{"compound": "6H-zinc sulphide(10-10) surface", "space_group": "P63mc, hexagonal", "system": "7.8 Å thick film", "method": "PBE", "E_surf [J m-2]": 0.72}
{"compound": "rock-salt hafnium nitride(1 1 0) surface", "system": "12.8 Å thick film", "method": "PET-OMAD-S (machine-learned potential)", "E_surf [J m-2]": 2.73}
{"compound": "Mg1 O2 Sn1(0 1 0) surface", "space_group": "P21/m, monoclinic", "system": "5.3 Å thick film", "method": "PBEsol", "E_surf [J m-2]": 0.87}
{"compound": "D024 TiPd3(0001) surface", "system": "4.5 Å thick film", "method": "PBE", "E_surf [J m-2]": 1.54}